{"compound": "unsupported 2-cation-layer (001) slab cleaved from ferroelectric o-Hf0.5Zr0.5O2 (Pca21)", "system": "polar axis c, Hf and Zr in alternate planes, 1×2 cell, with 1 × (O²⁻ added on the positive face and O²⁻ taken off on the negative face) per 53 Å² cell, faces named by its polarization as cut", "method": "PBEsol on r²SCAN+rVV10 geometries", "remark": "not checked against measurements; the film left that phase as it relaxed, and what it became depends on the search; rough, as the bare film leaves this phase", "ΔE per added surface charge pair vs. the bare slab (ΔE < 0 is favorable) [eV]": -1.240}
{"compound": "Hf0.5Zr0.5O2 (Pca2₁)", "system": "(011) film with εxx = εyy = +1% in the film plane, one quasirandom Hf16Zr16O64 supercell, monodomain, index 1 for the long axis, index 3 for the polarization direction relative to fluorite", "method": "LDA", "remark": "not checked against measurements", "d33,f along the film normal [pm/V]": -2.20}
{"compound": "γ′-Cu3Al", "system": "a < b setting", "method": "TASK", "remark": "not checked against measurements", "specific Sharvin conductance, (111) plane [×10¹⁵ S/m²]": 0.972, "orientation-averaged ballistic conductance per unit area [×10¹⁵ S/m²]": 0.966}
{"compound": "Al-terminated CsCl-type NiAl(100) under a thin melt-quenched SiC layer", "system": "layer of 44 atoms per nm², mean of 2 samples, 131 Å² surface cell", "method": "r²SCAN + Boltzmann transport", "remark": "this method missed its lab check on pure metals; a learned potential made the layer", "complement of the specularity parameter, 1 - p (0 for specular scattering)": 0.717, "dρ/d(1/t) per surface in the thick-film limit [μΩ cm nm]": 8.15}